clean (100) face of germanium with p(2×2)-ordered buckled dimers, band of the antisymmetric N-C stretch of CH3 bonded to N (mixed with the rock of CH3 bonded to N; the higher in wavenumber of 2 such; 4 modes per cell) at the reacting site after the step Hf(NMe2)4 → Hf(NMe2)3* + NMe2*, cell covering 1.3 square nanometres
functional: r2SCAN+rVV10
remark: the product may have lower forms
intensity-weighted harmonic frequency ΣI_iω_i/ΣI_i: 1168 1/cm
harmonic frequency with H replaced by D: 1168 1/cm

aqueous exchange reaction with reactants H$_3$PO$_4$ + W(O)$_2$(OH)(NHW(O)$_2$(OH)) and products W(O)$_2$(OH)(OP(O)(OH)$_2$) + W(O)$_2$(OH)(NH$_2$), 1 molar in pure water, molecules treated as undissociated, explicit solvent omitted
functional: LC-ωPBE-D3(BJ)/SMD//B3LYP-D4
remark: checked against only a few measurements
ΔG$_{rxn}$ at 25 °C: -42.0 kJ mol⁻¹

gallium zinc oxide (amorphous, 2 Ga per 1 Zn), O atom (neighbours Ga at 1.90 Å (which has 4 O), Ga at 1.91 Å (4 O), Ga at 1.93 Å (4 O); 2.78 Å from the defect) at an O vacancy (charge 0; the missing O was bonded to 2 Ga and 1 Zn; nearest metals Ga at 1.7 Å, Zn at 1.7 Å, Ga at 2.4 Å, Ga at 3.2 Å and Ga at 3.5 Å), broadened by 1 eV, energy scale aligned to the experimental peak of ZnO
functional: LAK with a full core hole on r2SCAN geometries
remark: not checked against measurements; a learned potential made the glass
O K-edge peak absorption cross section (single peak): 1.36 Mb

H2O2 adsorbed on Mo(110) precovered with 4.5 N(CH3)2 per nm², 1.12 nm² cell
functional: r2SCAN+rVV10//rev-vdW-DF2
remark: the same calculation in rev-vdW-DF2 missed its lab check on clean surfaces
E$_{ads}$ (negative if bound): -0.43 eV

the gas-phase dissociation MoOCl(OiPr) → MoOCl + OiPr
functional: CCSD(T)//ωB97X-D3(BJ)
remark: not checked against measurements; some of this molecule's thresholds have a large triples correction
bond strength (BDE, 0 K): 4.29 eV

Ga$_2$O$_3$ in the amorphous state, O atom (bonded to 3 Ga; 3.24 Å from the defect) at an O vacancy holding one H (charge +1; as H on metal; the missing O was bonded to 3 Ga; nearest metals Ga at 1.6 Å, Ga at 2.8 Å, Ga at 3.0 Å, Ga at 3.1 Å and Ga at 3.3 Å)
functional: r²SCAN
remark: such values missed their lab check; a learned potential made the glass
¹⁷O quadrupolar coupling constant C_Q: 7.02 MHz
electric field gradient asymmetry parameter: 0.14

bare Pd(111), reaction Ti(NMe2)4 → Ti(NMe2)3* + NMe2* (dissociative adsorption), 1.05 nm² cell
functional: RPBE//r2SCAN+rVV10
remark: r2SCAN+rVV10 missed its lab check on barriers; crowded by its periodic images; its electronic state is in doubt; the saddle may be that of another motion
E$_a$ from the adsorbed state: 0.71 eV
transition state energy with respect to the isolated reactants: 1.65 eV
activation energy of the reverse reaction: -0.07 eV
overall energy barrier (largest rise from any state to a later one): 1.72 eV

amorphous mixed oxide of indium, gallium and zinc in the atomic proportions 4:1:1, O atom (bonded to 3 In; 2.79 Å from the defect) at an O vacancy holding two H (charge +2; as one H on metal and a hydroxyl; the missing O was bonded to 4 In; nearest metals In at 2.1 Å, In at 2.3 Å, In at 2.5 Å, In at 2.6 Å and Ga at 3.3 Å)
functional: r²SCAN
remark: such values missed their lab check; a learned potential made the glass
¹⁷O quadrupolar coupling constant C_Q: 6.05 MHz
electric field gradient asymmetry parameter: 0.37

Sr-doped polar orthorhombic Hf$_{0.25}$Zr$_{0.75}$O$_2$ (Pca2₁) with Sr on 6.25% of cation sites and charge-compensating vacancies on 3.12% of O sites, fully relaxed, single Zr$_{23}$Hf$_7$Sr$_2$O$_{62}$ SQS
functional: HSE
remark: not checked against measurements
bulk modulus (Voigt–Reuss–Hill average): 190 GPa
Hill average of the shear modulus, μ$_H$: 93 GPa

AlN [F-43m]
functional: r²SCAN
remark: on a k-mesh that may miss the band edges
theoretical band gap energy E$_g$: 3.93 eV
experiment: band gap 5.34 eV (zincblende)

boron nitride, N recoil, hexagonal BN structure, bonded to 3 B, 192-atom cell at 0 K, at r2SCAN+rVV10's lattice, kicked about 3° off [10-10], 57° from pointing at a bonded neighbour, on a line that passes 0.1 Å from the B atom 2.9 Å ahead, one trajectory after a recoil of 32.6 eV
functional: r2SCAN molecular dynamics
ΔE$_{pot}$ at 2.66 fs (relative to the pristine crystal): 5.38 eV
ΔE$_{pot}$ at 3.75 fs (relative to the pristine crystal): 8.53 eV
ΔE$_{pot}$ at 5.5 fs (relative to the pristine crystal): 13.38 eV
ΔE$_{pot}$ at 8.15 fs (relative to the pristine crystal): 20.31 eV
ΔE$_{pot}$ at 11.54 fs (relative to the pristine crystal): 23.43 eV
ΔE$_{pot}$ at 18.65 fs (relative to the pristine crystal): 19.85 eV

reaction Hf(N(CH3)2)Cp(NH)* → Hf(N(CH3)2)(Cp)* + NH* on Hf/N-terminated HfN(100)
functional: rev-vdW-DF2
remark: this method puts whole depositions too far uphill
reaction energy for separately adsorbed reactants and products: 1.71 eV